DFT results

AlEt3 adsorbed on α-cristobalite SiO2(101) with 2.4 OSiMe3 and 2.4 OH per nm², coverage 0.61 per nm², intact
functional: ωB97M-V//r2SCAN+rVV10
remark: not checked against measurements; distant slab atoms move, so it may depend on the cell's size; one of several forms of this termination; counts from the monomer, though the vapour can be largely dimers
Ead (negative values indicate attraction to the surface): -1.19 eV

SiHI3 adsorbed on the (131) surface of C54-phase TiSi2 with mixed Si/Ti termination (lattice parameters a < b < c)
functional: RPBE//rev-vdW-DF2
remark: the same calculation in rev-vdW-DF2 missed its lab check; an adsorbate has partly split; some starts fell apart, so it may be short-lived
adsorption energy, with more negative values meaning stronger binding: -0.92 eV
formation energy E_f with respect to gaseous HI, SiH4 and H2: -2.72 eV

atomic Cl adsorbed on fluorinated monoclinic ZrO2(-111), with 18.0 F per nm², coverage 0.75 per nm²
functional: r2SCAN+rVV10
remark: not checked against measurements; the surface is metastable, as it has a lower form
Ead (negative values indicate attraction to the surface): -0.44 eV
adsorption energy with respect to 1/2 Cl2(g): 0.87 eV

RuCp2 adsorbed on fluorinated α-Al2O3(0001), with 15.3 bridging F per nm², coverage 0.73 per nm², intact
functional: RPA@PBEsol//r2SCAN+rVV10
remark: not checked against measurements
Ead (negative values indicate attraction to the surface): -0.29 eV

MeOH adsorbed on bare bixbyite In2O3(111), coverage 0.56 per nm², intact
functional: r2SCAN+rVV10
Ead (negative values indicate attraction to the surface): -1.12 eV

CH3OH on CsCl-type RuSi(110) terminated by both Ru and Si
functional: rev-vdW-DF2
remark: this method missed its lab check
adsorption energy, with more negative values meaning stronger binding: -0.59 eV
formation energy E_f with respect to gaseous CH4, H2O and H2: 0.59 eV

SiH2Cl2 adsorbed on the W (110) facet
functional: rev-vdW-DF2
remark: this method missed its lab check; some starts fell apart, so it may be short-lived
adsorption energy, with more negative values meaning stronger binding: -2.74 eV
formation energy E_f with respect to gaseous HCl, SiH4 and H2: -4.33 eV

acetylacetone (enol) adsorbed on β-Si3N4(0001) with 6.0 NH2 and 6.0 NH per nm², coverage 0.67 per nm², intact
functional: HSE06-D3//r2SCAN+rVV10
remark: not checked against measurements; at best metastable, as a reacted form is lower in r2SCAN+rVV10
Ead (negative values indicate attraction to the surface): -0.54 eV